Computed values

TaS2, sheet, +1.6% biaxial strain in its plane
functional: PBEsol
E_vac − EF: 6.01 eV

tetragonal NbO₄Zr in No. 125
functional: MACE-MPA-0 (machine-learned potential)
remark: without LO-TO splitting
highest Γ-point phonon frequency: 600 1/cm

rhombohedral Li₇NbO₆ in No. 146
functional: vdW-DF-cx
computed Eg: 3.83 eV

orthorhombic GeSiSn in No. 44, (100) in-plane biaxial strain of -0.8%
functional: CHGNet 0.3.0 (machine-learned potential)
remark: doubtful: it relaxed to a cell whose proportions differ from the given one's by over 8%
elastic strain energy: 0.485 meV per atom
avg. in-plane stress (+ = tension): -0.274 GPa